compound; symmetry; system; theory; remark; result
AlGa2P2Sb; P3m1; 3 GPa; r2SCAN; without LO-TO splitting; ω_max(Γ) 443 1/cm
NbMo5Ir2; P-4m2; -; vdW-DF; -; D(E) averaged from about 0.2 eV below to about 0.2 eV above E_F 1.176 states/eV per atom
In3Hg2CdSb3S3; Cm; -; r2SCAN+rVV10; -; heat of formation -0.31 eV atom⁻¹
CsO3Cl; R3m; at the lattice parameters of CsO3Br; PBEsol; -; calculated minimum direct energy gap 5.270 eV